Simulation summary

| Compound | Space group | System | Method | Remark | Surface energy [J/m²] |
|---|---|---|---|---|---|
| yttrium hexaboride(1 1 0) surface | Pm3̄m, cubic | film 11.5 angstroms in thickness | MACE-MPA-0 (machine-learned potential) | - | 2.13 |
| SrMgPd₂Ga(1 0 0) surface | I4̄m2, tetragonal | film 6.3 angstroms in thickness | r2SCAN+SOC | - | 0.96 |
| Sr₂PdCuAs₄(1 1 0) surface | Amm2, orthorhombic | film 7.9 angstroms in thickness | PET-OMAD-S (machine-learned potential) | - | 0.72 |
| Hg₃STe₂(1 0 0) surface | Cmc2₁, orthorhombic | film 13.4 angstroms in thickness | r2SCAN+SOC | doubtful: it includes the strain energy of another functional's geometry | 0.12 |